Calculated properties

Crystal	Space group	System	Theory	Remark	Result
amorphous In-Zn oxide (In:Zn = 2:1)	-	In atom (bonded to 6 O; 2.87 Å from the defect) at an O vacancy with one H 3.1 Å away (charge -1; as H on metal; the missing O was bonded to 3 In; the metals nearest to the vacant site are In at 1.5 Å, In at 2.1 Å, In at 2.4 Å, Zn at 2.4 Å and In at 3.6 Å)	LAK on r2SCAN geometries	such values missed their lab check, which had only other elements; a learned potential made the glass; it may ionize in a larger cell; metals trap two of the electrons, and in HSE06 such forms are almost never as stable as charge +1; includes a lasting rearrangement of the glass	¹¹⁵In NMR quadrupolar coupling parameter C_Q -146 MHz
S substituting for C close to the interface between SiO2 and 4H-SiC(11-20)	-	2.2 Å from interface 1, 4H-SiC side	HISS	one site in one model; shallow levels aren't counted	q(EF = E_VBM), 4H-SiC 1 e; equilibrium defect charge with EF aligned to the bottom of the conduction band of 4H-SiC 0.00 e
tetragonal PbZr0.5Ti0.5O3(001) thin film (space group P4mm) with palladium (001) top and bottom electrodes shorted together	-	17 metal-cation planes, (Zr,Ti)O2-ended, ordered alloy, fcc Pd coherently strained to the film, abrupt and single-domain	r2SCAN+rVV10	not checked against measurements; sensitive to spin	dielectric displacement at the film centre 74.7 μC/cm²
amorphous In-Ga-Zn-O (In:Ga:Zn = 3:2:1)	-	O atom (bonded to 3 In; 2.94 Å from the defect) at an O vacancy holding one H (charge +1; as H on metal; the missing O was bonded to 2 In, 1 Ga and 1 Zn; nearest metals Ga at 1.8 Å, Zn at 2.1 Å, In at 2.2 Å, In at 2.5 Å and In at 3.4 Å)	HSE06 on r2SCAN geometries	such values missed their lab check; a learned potential made the glass	C_Q (e²qQ/h) of ¹⁷O 4.95 MHz
OH-terminated α-cristobalite SiO2(101) with 4.9 single Si-OH groups per nm²	-	band of the bend of OH bonded to Si (mixed with the Si-O stretch of OH bonded to Si; motion of the slab's own bonds; 2 modes per cell) at the reacting site before the step O-HfBr3* + H → O-HfBr2* + HBr (earlier: HfBr4 binds at O-H and loses Br as HBr), cell area 1.6 nm²	DFT-PBEsol	not checked against measurements; less sure, as it couples to atoms that were held; rough, from few k-points	IIR per cell (in-plane, x + y) 630 km/mol
H-covered diamond(111)	-	reaction Cl(g) + H* → HCl(g) (abstraction by a radical) at a surface C atom, 0.88 nm² cell	r2SCAN+rVV10	-	change in zero-point energy on adsorption, before reaction 0.01 eV; ΔZPE of reaction (separated reactants → separated products) -0.16 eV
amorphous In-Ga-Zn-O (In:Ga:Zn = 1:4:1)	-	O atom (bonded to 2 Ga and 1 Zn at 1.81 to 2.03 Å), pristine, quenched model 3	DFT (r2SCAN)	such values missed their lab check; a learned potential made the glass	C_Q (e²qQ/h) of ¹⁷O 5.36 MHz; asymmetry parameter η of the electric field gradient tensor 0.25
baddeleyite (ZrO2)	-	tungsten dopant on a zirconium site (W(Zr)), charge -1, spin 3/2, about C1 symmetry, nucleus: W with 6 O at 2.03 to 2.23 Å, part of the defect and with the most spin	r2SCAN on HSE06 geometries	-	spin-up minus spin-down electron count in the atom's Voronoi cell 2.156 electrons
amorphous Al2O3 with a surface OH density of 7.2 nm⁻²	-	surface Al atom (bonded to 5 O; 3.6 Å below the adsorbate-free surface's top heavy atom) beside intact adsorbed Ti(OiPr)4, at a coverage of 0.45/nm²	HSE06 ΔSCF on r2SCAN+rVV10 geometries	its lab check passed, but had no case like this; one small patch, and a learned potential made the glass; the surface is metastable, as it has a lower form; its calibration, in a metal, may not carry over; a bond of the surface opens	BE(Al 2p3/2) relative to E_vac of the surface prior to adsorption (single-line experimental calibration) 79.27 eV
VSi2	P6_222, No. 180	freestanding 1.9 nm thick membrane with (0001) surface orientation, made, number of atomic layers N = 9	PBEsol on rescaled r2SCAN geometries	not checked against measurements	excess energy with respect to bulk at 0 K 0.196 eV per atom; effective surface energy γ_eff at 0 K (excess energy per nominal area) 2.39 J/m²
reaction Al(CH3CH(CH2)CH3)Cl* → Al(CH3CH(CH2)CH3)* + Cl* on Al/Cu-terminated θ-CuAl2(101)	-	-	harmonic transition-state theory on r2SCAN+rVV10//rev-vdW-DF2	the same calculation in rev-vdW-DF2 missed its lab check on barriers	log10 k_fwd (s⁻¹) at 200 °C 10.3; log10 k_fwd (s⁻¹) at 300 °C 10.8; log10 k_fwd (s⁻¹) at 400 °C 11.1; log10 of the reverse rate constant in s⁻¹ at 300 °C, per site at unit coverages 9.3
amorphous In-Zn-O with In:Zn = 1:1	-	In atom (bonded to 6 O at 2.16 to 2.21 Å), pristine, quenched model 6	DFT (r2SCAN)	such values missed their lab check, which had only other elements; a learned potential made the glass	¹¹⁵In NMR quadrupolar coupling parameter C_Q 175 MHz; asymmetry parameter η of the electric field gradient tensor 0.23
HfO2	P4_2/nmc, No. 137	cobalt dopant on a hafnium site (Co(Hf))	DFT (r2SCAN)	this charge state isn't settled	shortest Co–O separation, defect charge -4 2.01 Å; magnitude of the Co displacement from its lattice site for defect charge -4 1.33 Å
reaction Rh(hfac)(CO)2(g) + 5/3 O3(g) → Rh(s) + 5/2 CF2O(g) + 2 CO2(g) + 5/2 CO(g) + HF(g)	-	hfac: hexafluoroacetylacetonate	r2SCAN+rVV10//rev-vdW-DF2	this method missed its lab check, putting depositions too far uphill	reaction energy (electronic) -11.01 eV; Gibbs free energy change at 200 °C for gaseous reactants and products each at 1 bar -15.13 eV; Gibbs free energy change at 300 °C for gaseous reactants and products each at 1 bar -15.94 eV; Gibbs free energy change at 400 °C for gaseous reactants and products each at 1 bar -16.74 eV
low-density a-InGaZnO4 (5.53 g/cm³) with interstitial O	-	site hosting a peroxo group at defect charge 0, one O having Zn and In neighbors at 1.96 and 2.13 Å respectively, its partner three In at 2.18, 2.24 and 2.33 Å	DD-PBE0	a learned potential made the glass; not checked against measurements, and a related check on crystals missed; a single hole may be bound too weakly; one site in one model; includes a lasting rearrangement of the glass	effective U parameter (correlation energy) -0.90 eV
amorphous In-Ga-Zn-O (In:Ga:Zn = 10:1:1)	-	In atom (bonded to 5 O; 3.89 Å from the defect) at an O vacancy (charge +2; the missing O was bonded to 2 In and 1 Zn; nearest metals Zn at 1.7 Å, In at 2.5 Å, In at 2.6 Å, In at 3.4 Å and In at 3.5 Å)	DFT (r2SCAN)	such values missed their lab check, which had only other elements; a learned potential made the glass	¹¹⁵In NMR quadrupolar coupling parameter C_Q 260 MHz; asymmetry parameter η of the electric field gradient tensor 0.70
3C-SiC	F-43m, No. 216	complex formed by an interstitial hydrogen atom and a phosphorus dopant on a silicon site (H(i)–P(Si)), 3C polytype, charge +1, spin 1/2, about C3v symmetry, nucleus: Si with 4 C at 1.86 to 1.92 Å, 2.66 Å from the atom with the most spin, mean of 3 alike	r2SCAN on HSE06 geometries	this charge is never the stable one	spin-up minus spin-down electron count in the atom's Voronoi cell 0.030 electrons
V on Ta's site in amorphous Ru37Ta37N26	-	mean over sites	RPBE on r2SCAN geometries	not checked against measurements; a learned potential made the glass; only 2 sites gave a value	site-substitution energy against elemental bulk V and Ta 0.37 eV
aqueous oxidation of the Ge-Ge bond of Ge(OH)2-Ge on an edge of a ten-atom cage cut from germanium and capped with H, as on a (100) face (a cluster model of germanium) by peracetic acid	-	reactants plus 3 explicit H2O, etchant conc. 1 M, multistep oxidative route	LC-ωPBE-D3(BJ)/SMD//B3LYP-D4	this method missed its lab check	Gibbs free energy of the reactant complex relative to the separated reactants at 25 °C 13.1 kJ mol⁻¹; ΔG(separated reactants → TS1) for Ge-O formation with 2 H transfers at 25 °C 73.0 kJ mol⁻¹; Gibbs free energy of the first intermediate (adduct) relative to the separated reactants at 25 °C 71.1 kJ mol⁻¹; ΔG of TS2 vs. separated reactants (H transfer, 25 °C) 70.9 kJ mol⁻¹; relative free energy at 25 °C of the adduct formed as the second intermediate, with the sum of the isolated reactants set to zero 35.5 kJ mol⁻¹; Gibbs energy of the third transition state relative to the separated reactants (2 Ge-O bonds form, Ge-Ge breaks and O-O breaks, 25 °C) 125.1 kJ/mol
cubic InP	F-43m, No. 216	complex formed by a missing indium atom and a selenium dopant on a phosphorus site (v(In)–Se(P)), ground-state configuration in each charge state	DFT (r2SCAN)	-	lowest eigenvalue of the elastic dipole tensor in charge state -1, with the Fermi level at the VBM (positive for lattice expansion) -8.1 eV; intermediate principal value of the elastic dipole tensor (positive = expansive) for charge state -1, Fermi level at the VBM -3.8 eV; maximum eigenvalue of the elastic dipole tensor Pij for q = -1 and EF = E_VBM (positive = expansive) -3.5 eV
Ni2Si	Pnma, No. 62	vacancy-assisted palladium migration, substitutional on the Ni site, paired with a Ni vacancy, b < a < c setting	DFT (r2SCAN)	not checked against measurements	Eb(solute–vacancy), with Eb > 0 for attraction 0.18 eV
Te-doped InGaZnO4 (R3m, 11.1% of Ga sites substituted, 1.4×10²¹ cm⁻³)	-	gallium and zinc occupying different crystal layers, neutral dopant superlattice, r2SCAN cell parameters of the undoped host, site symmetry m (Cs), SOC excluded	HSE06 on r2SCAN geometries	not checked against measurements; another form is close in energy, and other methods may prefer it	total magnetization per dopant atom 1 μ_B; Te local moment 0.51 μ_B; spin moment on the atoms adjacent to Te 0.25 μ_B
diamond cubic Si	-	complex formed by an interstitial chromium atom and gold at a substitutional site (Cr(i)–Au(Si)), charge -1, spin 2, about Cs symmetry, nucleus: Cr with 9 Si at 2.48 to 2.80 Å and 1 Au at 2.59 Å, part of the defect and with the most spin	PBEsol on HSE06 geometries	transition-metal guests' couplings missed their lab check; not a gapped ground state in this method; sensitive to the k-mesh; rough, as it's sensitive to the k-mesh; the orbital term is left out, and may be large	A_iso(⁵³Cr) 3.12 MHz; ⁵³Cr dipolar hyperfine coupling A_dip (A∥ = A_iso + 2A_dip) -1.18 MHz
interstitial H near the interface of pseudomorphic In0.5Ga0.5As on InP(001)	-	8.9 Å into the In0.5Ga0.5As from interface 1, bonded to 1 As at charge +1, bonded to 1 Ga at charge -1	hybrid DFT (HSE06)	one site in one model; one charge is only metastable; this method missed its lab check	vertical charge transition level above the In0.5Ga0.5As VBM (charge 0 → +1) 0.73 eV; E_relax after vertical transition (0 → +1) 0.36 eV; configuration-coordinate difference ΔQ between the +1 and 0 charge states 3.1 amu^½ Å
P21/c monoclinic phase of HfO2 with Y dopants at 12.5% of cation sites and charge-neutralizing O vacancies at 3.12% of sites	-	in-plane cell vectors of the polar phase's (001) plane scaled by 0% biaxial strain, own orientation of lowest energy, one special quasi-random Hf28Y4O62 cell	HSE06 on r2SCAN+rVV10 geometries	not checked against measurements	energy above the polar Pca2_1 film -30.6 meV per formula unit
AlP:Sn (F-43m, N_Sn = 3.8×10²⁰ cm⁻³, 1.56% of Al sites)	-	periodic arrangement of neutral dopant atoms, cell size and shape as in the undoped r2SCAN bulk	DFT (r2SCAN)	the same calculation in HSE06 missed its lab check	optical effective mass change with SOC relative to the value without SOC (undoped host, rigid bands, equal electron count) 0.0 %
amorphous Ga-Zn-O with Ga:Zn = 2:1	-	Ga atom (bonded to 5 O; 3.87 Å from the defect) at an O vacancy with one H 3.0 Å away (charge -1; as H on metal; the missing O was bonded to 2 Ga and 2 Zn; the metals nearest to the vacant site are Ga at 1.1 Å, Ga at 1.7 Å, Zn at 2.5 Å, Ga at 3.2 Å and Zn at 3.4 Å)	DFT (r2SCAN)	such values missed their lab check; a learned potential made the glass; metals trap two of the electrons; includes a lasting rearrangement of the glass; the sign means little, as η is near 1	⁷¹Ga quadrupole coupling C_Q (eQV_zz/h) 4.7 MHz; asymmetry parameter η of the electric field gradient tensor 0.98
MgO	Fm-3m, No. 225	carbon dopant on an oxygen site (C(O)), charge +4, C3v symmetry, local vibrational mode: the highest of 2	RPBE at r2SCAN's lattice	its lab check passed, but had no case like this	harmonic frequency ω 929 cm⁻¹
a shorted capacitor of tetragonal (P4mm) BaTiO3 (001) between Pt(001) electrodes	-	17 cation planes thick, ending in TiO2, fcc Pt strained to fit the film, abrupt single-domain model, with Hf in place of all the outermost cations at its top interface, polarized toward the top interface, reached by spontaneous reversal from the opposite polarity	HSE06 band edges on the r2SCAN+rVV10 line-up	this method missed its lab check	electron Schottky barrier height with polarization pointing away from the interface 0.78 eV; EC − EF at the interface that the polarisation points towards 0.98 eV; p-type SBH (polarization away from the interface) 2.56 eV; hole SBH at the interface on the head side of the polarization vector 2.35 eV
wurtzite AlN	P6_3mc, No. 186	complex formed by a zirconium dopant on an aluminum site and a gallium dopant on an aluminum site (Zr(Al)–Ga(Al)), charge +1, atom: Zr with 5 N at 2.04 to 2.90 Å, part of the defect	HSE06 ΔSCF on r2SCAN geometries	such values missed their lab check, which had only other elements	Zr 3d core-level shift with respect to Zr_Al in the +1 charge state -0.05 eV
wurtzite GaN	-	complex formed by a manganese dopant on a gallium site and a calcium dopant on a gallium site (Mn(Ga)–Ca(Ga)), charge -1, spin 2, about Cs symmetry, nucleus: Mn with 4 N at 1.87 to 2.04 Å, part of the defect and with the most spin	PBEsol on HSE06 geometries	not checked against measurements	manganese-55 quadrupolar coupling constant 27.6 MHz
TiSi2(131) (C54 structure) with mixed Si/Ti termination and subsurface interstitial H	-	a < b < c, areal density 1.4 H nm⁻², lowest-energy site no deeper than 2.15 Å	r2SCAN+rVV10 on rescaled rev-vdW-DF2 geometries	the same calculation in rev-vdW-DF2 missed its lab check on pure metals	dissolution energy of hydrogen (reference: 0.5 H2 gas, negative means exothermic) 0.41 eV; energy relative to adsorbed H 0.71 eV